DFT results

compound & system & method & remark & segregation energy relative to the same defect in bulk MoSi$_{2}$ (negative = favourable) [eV] \\
\hline
diffusion of the interstitial H along the coincidence interface of tetragonal MoSi2(110) with Ta-terminated WC-type TaN(0001) & matched at 4:9 surface cells, rotated by 0.1°, TaN strained by 2.8% and 2.5% & PBEsol & the same calculation in r2SCAN missed its lab check; an idealized interface & -1.00 \\
diffusion of the pair of substitutional Sb and a vacancy on Si sites along the (112)[1-10] symmetric tilt grain boundary in C11b MoSi2 & - & PBEsol & not checked against measurements & -3.23 \\